Simulation summary

| Formula | Space group | Case | Theory | Remark | Result |
|---|---|---|---|---|---|
| single copper adatom at a close-packed step of Mo(110) | - | - | RPBE | the same calculation in r2SCAN+rVV10 missed its lab check on metal adatoms | adsorption energy at the step's foot, from the free atom (negative if bound) -3.341 eV |
| the reactant complex of the gas-phase protolysis MoCp(CO)2(NO) + HCOOH → Mo(HCOO)(CO)2(NO) + CpH | - | singlet | PBE0-D3(BJ)//ωB97X-D3(BJ) | not checked against measurements | enthalpy at 298 K relative to the separated reactants -26.6 kJ/mol |
| TaN | P-6m2 | Co on N's site | r2SCAN | not checked against measurements | solution energy (against bulk Co and N2) 8.51 eV |
| single Ir atom adsorbed on Ru(0001) with a monolayer of H in the fcc hollow sites | - | - | r²SCAN+rVV10 | - | distance to the nearest H atom (at the easiest hop's saddle) 2.42 Å; height above the clean surface's outermost atom (at the easiest hop's saddle) 0.92 Å; Bader charge (at the easiest hop's saddle) -0.16 e; magnitude of its Hirshfeld spin moment (at the easiest hop's saddle) 1.17 μB |
| the aqueous conversion of [Hf(C2H2O3)(OH)2(H2O)3] (pentagonal bipyramidal, singlet, ligand bound by 1 alcohol O and 1 carboxyl O) to [Hf(C2H3O3)(OH)3(H2O)] (octahedral, singlet, ligand bound by 1 alcohol OH and 1 carboxyl O, protonated at coordinated alcohol O) | - | balanced by liquid water; ligand, in any protonation state: glycolate | LC-ωPBE-D3(BJ)/SMD//B3LYP-D4 with no outer waters | not checked against measurements | standard Gibbs energy change at 25 °C -19.0 kJ/mol |
| amorphous SiO2 with a surface OH density of 4.1 nm⁻² | - | Hf atom (bonded to 4 Cl, and to 2 O of the surface) of intact adsorbed HfCl4, adsorption density 0.69 nm⁻² | HSE06 ΔSCF on r²SCAN+rVV10 geometries | not checked against measurements; one small patch, and a learned potential made the glass; the surface is metastable, as it has a lower form; less sure for a transition metal in a compound | core-level Hf 4f7/2 binding-energy shift (relative to Hf bonded to 4 Cl in gaseous HfCl4) -1.27 eV |
| reaction Co(CH3N(CH2)CH2CH2N(CH3)CH3)Cl2* → CoCl2* + CH3N(CH2)CH2CH2N(CH3)CH3* on Co/Si-terminated CoSi(100) | - | - | rev-vdW-DF2 | this method puts whole depositions too far uphill | reaction energy (each species adsorbed separately) -0.36 eV |
| gaseous BMeF2 | - | name: difluoro(methyl)borane | r²SCAN-D4//ωB97X-D3(BJ) | a structure keeps a stray imaginary mode | adiabatic ionization energy 11.46 eV |